Simulation summary

rev-vdW-DF2 gives an ordered monolayer of the phosphonic acid C12H24F3O3P (R-PO(OH)2 → RPO3H* + ½ H2, R = 12,12,12-trifluorododecyl) on bare RuAl(110) (3.99 molecules per nm², 1 per cell) (remark: this kind of calculation missed its lab check; r2SCAN+rVV10's magnetism here may be an artefact; such tilts were far too large) a tilt of the tails from the surface normal of 46 degrees.
rev-vdW-DF2 gives an ordered monolayer of the amine C8H19N (R-NH2 → RNH2*, R = octyl) on uncoated ZrN(100) substrate (4.77 molecules per nm², 1 per cell) (remark: this kind of calculation missed its lab check; such tilts were far too large) a tilt of the tails from the surface normal of 27 degrees.
rev-vdW-DF2 predicts that an ordered monolayer of the sulfonic acid C4H10O3S (R-SO3H → RSO3* + H*, R = butyl, H* on a surface anion) on bare rutile TiO₂(110) (2.61 molecules per nm², 1 per cell) (remark: this kind of calculation missed its lab check; sensitive to the slab's thickness; such tilts were far too large) has a tilt of the tails from the surface normal of 88 degrees.
rev-vdW-DF2 gives an ordered monolayer of the phosphonic acid C6H7O3P (R-PO(OH)2 → RPO3H* + ½ H2, R = phenyl) on bare Pt(111) (3.75 molecules per nm², 1 per cell) (remark: this kind of calculation missed its lab check; such tilts were far too large) a tilt of the tails from the surface normal of 35 degrees.
rev-vdW-DF2 predicts that an ordered monolayer of the silanetriol C4H12O3Si (O-H* + R-Si(OH)3 → O-Si(OH)2R* + H2O, R = butyl) on hydroxyl-covered m-HfO₂(001) bearing 7.6 bridging OH/nm² (3.79 molecules per nm², 1 per cell) (remark: this kind of calculation missed its lab check; such tilts were far too large; the silanes aren't cross-linked) has a tilt of the tails from the surface normal of 48 degrees.
rev-vdW-DF2 gives an ordered monolayer of the carboxylic acid C12H24O2 (R-COOH → RCOO* + ½ H2, R = undecyl) on pristine (111) facet of Rh (4.02 molecules per nm², 1 per cell) (remark: this kind of calculation missed its lab check; such tilts were far too large) a tilt of the tails from the surface normal of 45 degrees.
rev-vdW-DF2 predicts that an ordered monolayer of the amine C4H11N (R-NH2 → RNH2*, R = butyl) on pristine (111) facet of Ag (4.63 molecules per nm², 1 per cell) (remark: this kind of calculation missed its lab check; such tilts were far too large) has a tilt of the tails from the surface normal of 31 degrees.
rev-vdW-DF2 predicts that an ordered monolayer of the carboxylic acid C12H25NO2 (R-COOH → RCOO* + ½ H2, R = 11-aminoundecyl) on pristine (111) facet of Ni (4.81 molecules per nm², 1 per cell) (remark: this kind of calculation missed its lab check; such tilts were far too large) has a tilt of the tails from the surface normal of 33 degrees.